Simulation summary

| Formula | Space group | Functional | Result |
|---|---|---|---|
| Al2AsGaInPSb2 | Cm, No. 8 | PBEsol | hole effective mass (harmonic mean over directions) 0.128 m₀; Hill shear modulus 32.24 GPa; modulus of elasticity (Hill average) 82.02 GPa; highest Γ-point phonon frequency of the simulation cell 359.5 1/cm; mixing energy relative to InGa3AsPSb2 and InAl3AsPSb2 in the Cm structure 4.159 meV atom⁻¹ |
| Cd2S3Se3Zn4 | Cm, No. 8 | r²SCAN | CBM effective mass 0.15 m₀ |